Computed values

Task: estimate the HSE result for Ru2RhPt (space group P2/m).
Answer: mean Fermi speed 5.487 10⁵ m/s

Task: estimate the HSE12 result for cubic Nb-Al compound NbAl (space group Fd-3m, No. 227) (remark: doubtful).
Answer: mean Fermi speed 6.844 10⁵ m/s

Task: estimate the DFT-LDA result for CuLi (space group Pm-3m) (remark: doubtful).
Answer: mean Fermi speed 9.167 10⁵ m/s

Task: estimate the DFT-LDA result for hexagonal Ba-Ag-Sn compound BaAgSn (space group P-6m2, No. 187).
Answer: mean Fermi speed 5.528 10⁵ m/s

Task: estimate the GGA-PBEsol result for orthorhombic W-Ru-Ni compound W₂RuNi (space group Pmm2, No. 25) (+2% [001] uniaxial strain).
Answer: mean Fermi speed 3.449 10⁵ m/s, elastic strain energy 5.593 meV per atom and applied uniaxial stress (σ > 0 for tension) 6.564 GPa

Q: What does HSE give for hcp Rh (space group P63/mmc) (at 12 GPa) (remark: doubtful)?
A: The mean Fermi speed is 5.010 10⁵ m/s.

Task: estimate the WC result for trigonal Ba-Y compound BaY (space group P-3m1, No. 164) (remark: doubtful).
Answer: mean Fermi speed 1.983 10⁵ m/s

Q: What does optB86b-vdW give for tetragonal Zr-Ru-In compound Zr₂RuIn (space group P4/mmm, No. 123) (remark: doubtful)?
A: The mean Fermi speed is 2.621 10⁵ m/s.

Task: estimate the WC result for orthorhombic Ag-Au-In compound AgAuIn₂ (space group Amm2, No. 38) (remark: doubtful).
Answer: mean Fermi speed 11.08 10⁵ m/s

Q: What does PBEsol+SOC give for orthorhombic VIr (uniaxially strained by -1.5% along [100], zero transverse strain)?
A: The mean Fermi speed is 2.652 10⁵ m/s.

Task: estimate the HISS result for LaAlGe (space group P-6m2) (remark: doubtful).
Answer: mean Fermi speed 5.113 10⁵ m/s

Q: What does HSE give for tetragonal Mg-V-Pd compound MgVPd₂ (space group P4/mmm, No. 123) (remark: doubtful)?
A: The mean Fermi speed is 4.917 10⁵ m/s.